DFT results

amorphous In-Ga-Zn-O (In:Ga:Zn = 1:3:2), O atom (neighbours Ga at 1.92 Å (which has 4 O), Ga at 1.93 Å (4 O), In at 2.14 Å (5 O); 2.51 Å from the defect) at an O vacancy (charge +2; the missing O was bonded to 1 In and 3 Ga; nearest metals Ga at 2.2 Å, In at 2.3 Å, Ga at 2.5 Å, Ga at 2.6 Å and Ga at 3.0 Å) | r²SCAN with a full core hole (remark: such values missed their lab check; a learned potential made the glass) | shift of the onset of the O K-edge absorption (relative to the same atom without the defect) -0.38 eV | shift of the centroid of the O K-edge absorption (relative to the same atom without the defect) 0.10 eV